When the (0001) surface of CaSnSeS in R3m is calculated with r²SCAN+rVV10, the surface energy is 0.36 J m⁻². We ran r²SCAN on the (112) surface of HfNiB in Pnma (no spin) and found that its surface energy is 2.46 J m⁻².